First-principles data

indium arsenide [F-43m], sheared along [11-2] on (111), cell otherwise free to relax / RPBE (remark: the same calculation in r2SCAN missed its lab check) / theoretical shear strength at the first true-stress peak: 3.40 GPa
silica [P41212], low cristobalite, (010)[100] shear, all other stress components relaxed / DFT (PBEsol) (remark: the same calculation in r2SCAN missed its lab check; in r2SCAN an instability sets in before the peak) / theoretical shear strength at the first true-stress peak: 15.5 GPa
Pd2Al3 [P-3m1], D5₁₃ lattice, sheared in [0001] on (11-20) with the cell free to relax all other stresses / r2SCAN meta-GGA (remark: this method missed its lab check; the indices depend on the axes' setting, which may be turned 180° about c from the usual one) / theoretical shear strength at the first true-stress peak: 9.44 GPa / ratio of ideal shear strength to shear modulus: 0.129
InP [P63mc], wurtzite structure, in shear on (0001) along [1-100], other stresses relaxed / r2SCAN meta-GGA (remark: this method missed its lab check) / theoretical shear strength at the first true-stress peak: 5.80 GPa / ratio of ideal shear strength to shear modulus: 0.205